Calculated properties

We ran DFT-r2SCAN on niobium on the gallium site in hexagonal GaN (defect charge of +2) (remark: such values missed their lab check, which had only other elements) and found that its Ga 2p binding-energy shift from the defect-free crystal in the initial-state approximation (average of 3 atoms 3.2 Å from the defect center) is 0.94 eV and its Ga 2p binding-energy shift from the defect-free crystal in the initial-state approximation (average of 9 atoms 3.3 Å from the defect center) is 0.94 eV.